Computed values

Formula & Symmetry & System & Method & Remark & Result \\
\hline
diamond cubic Si & Fd-3m & C on Si's site next to interstitial C, charge 0, spin 1, about D2d symmetry, nucleus: C with 1 C at 1.42 Å and 2 Si at 1.90 Å, part of the defect and with the most spin, mean of 2 alike & DD-PBE0 on HSE06 geometries & - & ¹³C isotropic hyperfine parameter a$_{iso}$ 17.6 MHz; anisotropic ¹³C HFC A$_{aniso}$ (A∥ = A$_{iso}$ + 2A_aniso) 24.3 MHz; atomic spin population (Voronoi partitioning) 0.567 electrons \\
isolated neutral O–Rh diatomic system & - & different orbitals for different spins, lowest state found & scalar-relativistic r2SCAN & - & N$_α$ − N$_β$ at R = 0.15 Å 3; N$_α$ − N$_β$ at R = 0.2 Å 3; N$_α$ − N$_β$ at R = 0.25 Å 3; N$_α$ − N$_β$ at R = 0.3 Å 3; N$_α$ − N$_β$ at R = 0.35 Å 3; N$_α$ − N$_β$ at R = 0.4 Å 3 \\
gas-phase reaction Nb(OiPr)5 → Nb(OH)(OiPr)4 + propene & - & - & r2SCAN-D4//PBE0-D3(BJ) & not checked against measurements & ΔH‡ (298 K), one step 209.6 kJ/mol \\
gas-phase ion-pair formation e⁻ + BBr3(OMe2) → BBr2(OMe2)⁺ + Br⁻ + e⁻ & - & - & ωB97M-V//ωB97X-D3(BJ) & not checked against measurements & thermochemical threshold at 0 K 6.08 eV \\
bare a-InGaZnO$_4$ surface & - & C atom (bonded to H, O and 2 C) of intact adsorbed iPrOH, coverage 0.86 × 10¹⁴ cm⁻² & r2SCAN+rVV10 & one small patch, and a learned potential made the glass & bonded C–H distance 1.09 Å; bonded C–O distance 1.46 Å; interatomic distance between bonded C atoms 1.51 Å; vertical distance above the highest heavy atom of the adsorbate-free surface 1.4 Å \\
low quartz (silicon(IV) oxide) & - & H$_{i}$–V$_{Si}$, charge 0, spin 1/2, about C1 symmetry, nucleus: O with 1 O at 1.33 Å and 1 Si at 1.71 Å, part of the defect, 1.33 Å from the atom with the most spin & hybrid DFT (HSE06) & - & smallest-magnitude principal value of the ¹⁷O hyperfine tensor 21.6 MHz; ¹⁷O principal hyperfine coupling constant (middle by magnitude) 25.8 MHz; largest-magnitude principal value of the ¹⁷O hyperfine tensor -124 MHz; core spin-polarisation contribution to A$_{iso}$(¹⁷O) 38.0 MHz \\
complex formed between AlF$_3$ and SiH$_3$ prior to the gas-phase abstraction yielding AlF$_2$ and SiH$_3$F & - & total electron spin 1/2 & PBE0-D3(BJ)//ωB97X-D3(BJ) & not checked against measurements & enthalpy relative to the separated reactants at 298 K -43.4 kJ/mol \\
one Zn atom on free-standing monolayer 1H-MoS2 with one S vacancy in the upper face & - & - & RPBE on r2SCAN+rVV10 geometries & the same calculation in r2SCAN+rVV10 missed its lab check & −ΔE$_{ads}$ at the most stable site, relative to the free atom -0.01 eV; transition-state energy for penetration relative to the free atom 4.93 eV; ΔE at the most stable site, relative to an adatom on the defect-free sheet -0.14 eV; energy at the through-sheet saddle point with respect to an adatom on the defect-free sheet 4.78 eV \\
coherent epitaxial Pd layer on clean c-TaN(100) & - & - & r2SCAN+rVV10 & this method missed its lab check on wetting; this method wrongly makes the bulk metal magnetic; depends on the slab's thickness, as the crystal is unstable; includes a change of the substrate itself; a form with a torn or sheared substrate is lower; a soft, vacancy-free slab, unlike the real crystal; the slab's layers can slide, which moves energies by 0.2 eV & layer 2 addition energy per atom, relative to the equilibrium bulk metal -0.01 eV \\
the gas-phase dissociative ionization e⁻ + BMe2(OCH2CF3) → BMe2⁺ + OCH2CF3 + 2 e⁻ & - & - & B2GP-PLYP-D3(BJ)//ωB97X-D3(BJ) & not checked against measurements & thermochemical threshold at 0 K 11.88 eV \\
second intermediate in the aqueous cleavage of the Si-N bond of Si(NH2)2(OH)-NHSiH3 (a cluster model of silicon nitride) by OH⁻ with N(CH3)4⁺ & - & 3 further explicit waters, etchant at 1 mol/L, its parts already together, associative path; at this point: adduct & ωB97M-V/SMD//B3LYP-D4 & - & WBI(Si–N_leaving) 0.36; net atomic charge of the silicon centre from intrinsic atomic orbitals 1.75 e; IAO-derived partial atomic charge on the N being displaced -0.96 e \\
Ge(100)-p(2×2) + 1.6 Br/nm², adsorbed on the bare buckled-dimer surface & - & reaction 1/2 Br2(g) → Br(surface), lateral cell area of 1.28 nm² & rev-vdW-DF2//r2SCAN+rVV10 & r2SCAN+rVV10 missed its lab check on metals & avg. reaction energy, zero to current coverage -1.78 eV \\